Task: estimate the r2SCAN+D3(BJ)-ATM result for a (110) slab of AgBSe2 [I-42d, #122] (10.0 Å film).
Answer: VBM depth below vacuum 5.63 eV

Task: estimate the r2SCAN+D3(BJ)-ATM result for a (100) slab of SrTcO3 [C2/m, #12] (18.2 Å film).
Answer: VBM depth below vacuum 3.60 eV

Q: What does GAM give for a (110) slab of K2NaCrH6 [Fm-3m, #225] (5.7 Å film)?
A: The VBM depth below vacuum is 4.02 eV.

Task: estimate the DFT (LDA) result for a (11-20) slab of YH2Cl [P6/mmm, #191] (7.6 Å film).
Answer: VBM depth below vacuum 5.28 eV

Q: What does PBEsol+D3 give for the (010) surface of Cd2HgSeTe2 [Cmc21] (7.8 Å film)?
A: The VBM depth below vacuum is 5.43 eV.

Task: estimate the TASK result for a (001) slab of Rb2PdH2 [I4/mmm, #139] (12.7 Å film).
Answer: VBM depth below vacuum 1.21 eV

Task: estimate the DFT-PBEsol result for a (101) slab of AcZnAsO [P4/nmm, #129] (7.6 Å film).
Answer: VBM depth below vacuum 2.61 eV

Task: estimate the HISS result for Cl on the F site (Cl_F) in a sheet of ZrP2O6F2 (1 in 6) (remark: doubtful).
Answer: VBM depth below vacuum 9.74 eV

Task: estimate the DFT (LDA) result for a (11-20) slab of Ge5SSe3Te [R3m, #160] (4.0 Å film).
Answer: VBM depth below vacuum 5.11 eV

Task: estimate the MS-B86bl result for a (100) slab of AgPS [Pnma, #62] (17.7 Å film).
Answer: VBM depth below vacuum 4.46 eV

Q: What does DFT-PBEsol give for a (100) slab of MgAuBiTe3 [P21/m, #11] (8.4 Å film)?
A: The VBM depth below vacuum is 4.04 eV.

Q: What does DFT-PBEsol give for a (100) slab of RbNa2AuO2 [Pnnm, #58] (11.2 Å film)?
A: The VBM depth below vacuum is 3.36 eV.

Task: estimate the HSE03 result for a (10-10) slab of beta-sodium azide (10.5 Å film).
Answer: VBM depth below vacuum 4.73 eV

Task: estimate the BEEF-vdW result for the (11-20) surface of Ga5N2P2Sb [R3m] (7.3 Å film).
Answer: VBM depth below vacuum 4.73 eV

Q: What does HISS give for a (010) slab of Ge5Si [P21/m, #11] (4.0 Å film, hydrogen-capped)?
A: The VBM depth below vacuum is 5.53 eV.

Task: estimate the DFT-PBEsol result for a (100) slab of ordered Cd0.4Hg0.6Te [Imm2, #44] (9.2 Å film).
Answer: VBM depth below vacuum 5.03 eV